{"compound": "amorphous SiO2 with 4.1 OH/nm²", "system": "reaction O-H* + SiH3Cl → O-SiH3* + HCl, A = 1.45 nm² per cell", "method": "ωB97M-V//r²SCAN+rVV10 with a CCSD(T) cluster correction", "remark": "r2SCAN+rVV10 missed its lab check on barriers; one patch of a glass that a learned potential made; the reference surface relaxed to a lower form; the slab has a lower form", "apparent activation energy relative to the separated reactants [eV]": 0.53}